1. tetragonal Sr2Pb2SmCu3O8 (#123): r2SCAN mass per unit volume 7.60 g/cm3, decomposition energy (negative if stable) 9 meV per atom
2. monoclinic MoCl2 (#12): r2SCAN+D4 maximum atomic magnetic moment μ_max 0.69 Bohr magnetons, magnetisation μ0M 0.00 T, energy by which FM order is favored over the best competing order -90 meV per magnetic atom